First-principles data

[DFT (r2SCAN)] Sn₂Al₃Y₃ [Cmcm]: Sn 5p electron count per atom (filled states) = 2.9, tin 5p band centre (filled states only, Fermi level at zero) = -3.15 eV
[DFT (r2SCAN)] GaPt₁₂Zr₃ [P4/mmm]: Zr 4d electron count per atom (filled states) = 2.9, zirconium 4d band centre (filled states only, Fermi level at zero) = -3.92 eV, Pt 5d electron count per atom (filled states) = 9.0, platinum 5d band centre (filled states only, Fermi level at zero) = -3.67 eV, Ga 4s electron count per atom (filled states) = 1.3, gallium 4s band centre (filled states only, Fermi level at zero) = -6.93 eV
[r2SCAN+rVV10] C₁₇H₁₃NO₄Ti [P2₁]: C 2p electron count per atom (filled states) = 2.7, centroid of the occupied C 2p PDOS (E_VBM = 0) = -4.59 eV, O 2p electron count per atom (filled states) = 4.7, centroid of the occupied O 2p PDOS (E_VBM = 0) = -2.98 eV
[DFT (r2SCAN)] Ca3C3Cl2 [Cmcm]: C 2p electron count per atom (filled states) = 3.6, Cl 3p electron count per atom (filled states) = 5.8, centroid of the occupied Cl 3p PDOS (E_VBM = 0) = -4.92 eV
[r2SCAN+U+rVV10] WTeCl₉ [P1̄]: W 5d electron count per atom (filled states) = 4.1, Te 5s electron count per atom (filled states) = 1.4, centroid of the occupied Te 5s PDOS (E_VBM = 0) = -9.83 eV, Te 5p electron count per atom (filled states) = 2.6, Cl 3p electron count per atom (filled states) = 5.3, centroid of the occupied Cl 3p PDOS (E_VBM = 0) = -2.80 eV
[r2SCAN+rVV10] Ag2CdSiSe3S [Cm]: Ag 4d electron count per atom (filled states) = 9.8, centroid of the occupied Ag 4d PDOS (E_VBM = 0) = -3.38 eV, Cd 4d electron count per atom (filled states) = 10, centroid of the occupied Cd 4d PDOS (E_VBM = 0) = -8.66 eV, Si 3p electron count per atom (filled states) = 2.2, Se 4p electron count per atom (filled states) = 4.8
[DFT (r2SCAN)] Al₃ZnAu₄Ca₂ [P4̄m2]: Au 5d electron count per atom (filled states) = 9.7, gold 5d band centre (filled states only, Fermi level at zero) = -5.39 eV, Zn 3d electron count per atom (filled states) = 10, zinc 3d band centre (filled states only, Fermi level at zero) = -7.56 eV, Al 3p electron count per atom (filled states) = 2.7, aluminum 3p band centre (filled states only, Fermi level at zero) = -3.11 eV
[r2SCAN+rVV10] In₃CdNa₃Br₈ [R3̄m]: Cd 4d electron count per atom (filled states) = 10, centroid of the occupied Cd 4d PDOS (E_VBM = 0) = -8.13 eV, In 5s electron count per atom (filled states) = 1.9, centroid of the occupied In 5s PDOS (E_VBM = 0) = -2.45 eV, In 5p electron count per atom (filled states) = 0.8, Br 4p electron count per atom (filled states) = 5.6